Calculations on C<sub>5</sub>H<sub>5</sub>Cl<sub>3</sub>Ti [P2<sub>1</sub>/m, monoclinic] (at 0.5 GPa) with DD-RSH-CAM yield a computed band gap of 5.54 eV.